Calculated properties

SbCNS3F6 (P-1) was studied in r²SCAN+rVV10 shifted to the HSE06 gap, where its calculated offset of the absorption onset above the band gap equals 0.00 eV, its direct optical absorption onset E_onset at 10 μm⁻¹ equals 1.60 eV, its α_direct at λ = 589 nm equals 0.00 per μm and its ideal PCE at 0.5 μm absorber thickness (direct transitions only) equals 15.7 %.
Within r²SCAN shifted to the HSE06 gap, alpha-AgSbS2 (C2/c) is found to have a calculated offset of the absorption onset above the band gap of 0.19 eV, a direct optical absorption onset E_onset at 10 μm⁻¹ of 2.65 eV, an α_direct at λ = 589 nm of 0.00 per μm and an ideal PCE at 0.5 μm absorber thickness (direct transitions only) of 14.8 %.
Within r²SCAN+rVV10 shifted to the HSE06 gap, AgHg2PaBr6 (P-3m1) is found to have a calculated offset of the absorption onset above the band gap of 0.07 eV, a direct optical absorption onset E_onset at 10 μm⁻¹ of 2.68 eV, an α_direct at λ = 589 nm of 4.5 per μm and an ideal PCE at 0.5 μm absorber thickness (direct transitions only) of 22.6 %.
Within r²SCAN shifted to the HSE06 gap, PdIrF6 (P-31c) is found to have a calculated offset of the absorption onset above the band gap of 0.08 eV, a direct optical absorption onset E_onset at 10 μm⁻¹ of 2.36 eV, an α_direct at λ = 589 nm of 1.9 per μm and an ideal PCE at 0.5 μm absorber thickness (direct transitions only) of 17.4 %.
Na2PaS3 (C2/m) was studied in r²SCAN shifted to the HSE06 gap, where its calculated offset of the absorption onset above the band gap equals 0.00 eV, its direct optical absorption onset E_onset at 10 μm⁻¹ equals 4.73 eV, its α_direct at λ = 589 nm equals 0.00 per μm and its ideal PCE at 0.5 μm absorber thickness (direct transitions only) equals 13.3 %.
SrGeS2 (Pmc2_1) was studied in r²SCAN shifted to the HSE06 gap, where its calculated offset of the absorption onset above the band gap equals 0.05 eV, its direct optical absorption onset E_onset at 10 μm⁻¹ equals 1.95 eV, its α_direct at λ = 589 nm equals 15 per μm and its ideal PCE at 0.5 μm absorber thickness (direct transitions only) equals 31.2 %.
Li2RuF6 (P4_2/mnm) was studied in r²SCAN shifted to the HSE06 gap, where its calculated offset of the absorption onset above the band gap equals 0.89 eV, its direct optical absorption onset E_onset at 10 μm⁻¹ equals 6.05 eV, its α_direct at λ = 589 nm equals 0.00 per μm and its ideal PCE at 0.5 μm absorber thickness (direct transitions only) equals 0.3 %.
Within r²SCAN+rVV10 shifted to the HSE06 gap, Ca4Bi2O (P2_1/m) is found to have a calculated offset of the absorption onset above the band gap of 0.25 eV, a direct optical absorption onset E_onset at 10 μm⁻¹ of 1.90 eV, an α_direct at λ = 589 nm of 18 per μm and an ideal PCE at 0.5 μm absorber thickness (direct transitions only) of 15.2 %.
Within r²SCAN+U+rVV10 shifted to the HSE06 gap, Rb2VI2Cl4 (I4/mmm) is found to have a calculated offset of the absorption onset above the band gap of 0.15 eV, a direct optical absorption onset E_onset at 10 μm⁻¹ of 1.82 eV, an α_direct at λ = 589 nm of 15 per μm and an ideal PCE at 0.5 μm absorber thickness (direct transitions only) of 27.8 %.
Cs3Re2NCl10 (I4/mmm) was studied in r²SCAN+rVV10 shifted to the HSE06 gap, where its calculated offset of the absorption onset above the band gap equals 0.17 eV, its direct optical absorption onset E_onset at 10 μm⁻¹ equals 3.45 eV, its α_direct at λ = 589 nm equals 0.00 per μm and its ideal PCE at 0.5 μm absorber thickness (direct transitions only) equals 6.9 %.
Within r²SCAN+U shifted to the HSE06 gap, CrTi2O5 (P-1) is found to have a calculated offset of the absorption onset above the band gap of 0.11 eV, a direct optical absorption onset E_onset at 10 μm⁻¹ of 2.07 eV, an α_direct at λ = 589 nm of 9.1 per μm and an ideal PCE at 0.5 μm absorber thickness (direct transitions only) of 27.2 %.
ScCrI6 (P-31m) was studied in r²SCAN+U+rVV10 shifted to the HSE06 gap, where its calculated offset of the absorption onset above the band gap equals 0.24 eV, its direct optical absorption onset E_onset at 10 μm⁻¹ equals 2.58 eV, its α_direct at λ = 589 nm equals 0.42 per μm and its ideal PCE at 0.5 μm absorber thickness (direct transitions only) equals 18.2 %.
Sr2HfMoO6 (P2_1/c) was studied in r²SCAN+U shifted to the HSE06 gap, where its calculated offset of the absorption onset above the band gap equals 0.32 eV, its direct optical absorption onset E_onset at 10 μm⁻¹ equals 1.86 eV, its α_direct at λ = 589 nm equals 2.6 per μm and its ideal PCE at 0.5 μm absorber thickness (direct transitions only) equals 13.4 %.
Within r²SCAN+rVV10 shifted to the HSE06 gap, KGdMnTe3 (Cmcm) is found to have a calculated offset of the absorption onset above the band gap of 0.25 eV, a direct optical absorption onset E_onset at 10 μm⁻¹ of 2.58 eV, an α_direct at λ = 589 nm of 0.00 per μm and an ideal PCE at 0.5 μm absorber thickness (direct transitions only) of 12.9 %.
Cs2Sc2USe6 (C2/m) was studied in r²SCAN+rVV10 shifted to the HSE06 gap, where its calculated offset of the absorption onset above the band gap equals 0.02 eV, its direct optical absorption onset E_onset at 10 μm⁻¹ equals 3.68 eV, its α_direct at λ = 589 nm equals 0.00 per μm and its ideal PCE at 0.5 μm absorber thickness (direct transitions only) equals 7.2 %.
Within r²SCAN+rVV10 shifted to the HSE06 gap, K2BaSnTe4 (I-42m) is found to have a calculated offset of the absorption onset above the band gap of 0.71 eV, a direct optical absorption onset E_onset at 10 μm⁻¹ of 2.54 eV, an α_direct at λ = 589 nm of 0.38 per μm and an ideal PCE at 0.5 μm absorber thickness (direct transitions only) of 12.8 %.
Within r²SCAN+U+rVV10 shifted to the HSE06 gap, ZrVBr6 (P-31m) is found to have a calculated offset of the absorption onset above the band gap of 0.05 eV, a direct optical absorption onset E_onset at 10 μm⁻¹ of 2.65 eV, an α_direct at λ = 589 nm of 0.00 per μm and an ideal PCE at 0.5 μm absorber thickness (direct transitions only) of 11.4 %.
AgTeO4 (P21/c) was studied in r²SCAN shifted to the HSE06 gap, where its calculated offset of the absorption onset above the band gap equals 0.36 eV, its direct optical absorption onset E_onset at 10 μm⁻¹ equals 2.02 eV, its α_direct at λ = 589 nm equals 83 per μm and its ideal PCE at 0.5 μm absorber thickness (direct transitions only) equals 20.9 %.
Zr2Pd2GaBi (I-42d) was studied in r²SCAN shifted to the HSE06 gap + SOC, where its calculated offset of the absorption onset above the band gap equals 0.38 eV, its direct optical absorption onset E_onset at 10 μm⁻¹ equals 1.40 eV, its α_direct at λ = 589 nm equals 45 per μm and its ideal PCE at 0.5 μm absorber thickness (direct transitions only) equals 15.3 %.
Within r²SCAN shifted to the HSE06 gap, LaPuN2I (P21/m) is found to have a calculated offset of the absorption onset above the band gap of 0.00 eV, a direct optical absorption onset E_onset at 10 μm⁻¹ of 2.07 eV and an ideal PCE at 0.5 μm absorber thickness (direct transitions only) of 23.3 %.
Within r²SCAN+rVV10 shifted to the HSE06 gap, Rb3LaCe2Te6 (C2/m) is found to have a calculated offset of the absorption onset above the band gap of 1.33 eV, a direct optical absorption onset E_onset at 10 μm⁻¹ of 4.03 eV, an α_direct at λ = 589 nm of 0.00 per μm and an ideal PCE at 0.5 μm absorber thickness (direct transitions only) of 2.9 %.
Within r²SCAN+rVV10 shifted to the HSE06 gap, KAgHgSe2 (C2/m) is found to have a calculated offset of the absorption onset above the band gap of 0.01 eV, a direct optical absorption onset E_onset at 10 μm⁻¹ of 2.75 eV, an α_direct at λ = 589 nm of 5.9 per μm and an ideal PCE at 0.5 μm absorber thickness (direct transitions only) of 29.5 %.
Within r²SCAN shifted to the HSE06 gap, Ag4ClF3 (Pmmn) is found to have a calculated offset of the absorption onset above the band gap of 2.05 eV, a direct optical absorption onset E_onset at 10 μm⁻¹ of 3.95 eV, an α_direct at λ = 589 nm of 0.00 per μm and an ideal PCE at 0.5 μm absorber thickness (direct transitions only) of 1.0 %.
Within r²SCAN shifted to the HSE06 gap + SOC, SbTeCl (P6_3mc) is found to have a calculated offset of the absorption onset above the band gap of 0.24 eV, a direct optical absorption onset E_onset at 10 μm⁻¹ of 2.21 eV, an α_direct at λ = 589 nm of 6.9 per μm and an ideal PCE at 0.5 μm absorber thickness (direct transitions only) of 26.3 %.